First-principles data

MnCr2Cl6 (P42/mmc) by r2SCAN+U (remark: the magnetic order is undecided) -> largest atomic moment 4.42 μB, magnetisation 0.13 T, lead of parallel spins over the best other order -3 meV per magnetic atom